First-principles data

DFT-r2SCAN predicts that cubic iron antimonide (Fe₃Sb) (space group Pm-3n, cubic) has an energy of formation of 0.11 eV/atom.
DFT-r2SCAN gives cubic LaP₃N₆ (space group Pa-3, cubic) an energy of formation of -0.91 eV/atom.
DFT-r2SCAN gives MgIn2P12N22 (space group Pm) an energy of formation of -0.52 eV/atom.
optB86b-vdW gives rhombohedral Nb₃As₂Te₂ (space group R3m, rhombohedral) an energy of formation of -0.57 eV/atom.
r2SCAN+U predicts that β-V2O5 (space group P21/m) has an energy of formation of -2.27 eV/atom. In the lab, V2O5 (Pmmn) shows a formation enthalpy of -370.6 kcal/mol (298.15 K).
r2SCAN+U predicts that tetragonal copper mercury oxide (CuHg₃O₄) (space group P-4, tetragonal) has an energy of formation of -0.49 eV/atom.
DFT-r2SCAN gives CaPb3S4 (space group Pm-3m) an energy of formation of -1.10 eV/atom.
DFT-r2SCAN predicts that tetragonal hafnium cobalt tin antimonide (Hf₂Co₂SnSb) (space group P-4m2, tetragonal) has an energy of formation of -0.51 eV/atom.